Within r2SCAN+rVV10, the PdNb2Se6 (40-1) surface in No. 12 (top layer Se, then Se, Nb, Se and Pd) is found to have a work function of 5.5 eV. the V6CuO15 (010) surface in No. 2 (top layer half a plane of O, then Cu) was studied in DFT (r2SCAN), where its work function equals 6.4 eV. Within DFT (r2SCAN), the Ag5Eu (10-11) surface in No. 191 (top layer EuAg2, then Ag) is found to have a work function of 3.1 eV. Within DFT (r2SCAN), the In2Au2La (101) surface in No. 139 (top layer In, then Au) is found to have a work function of 4.2 eV.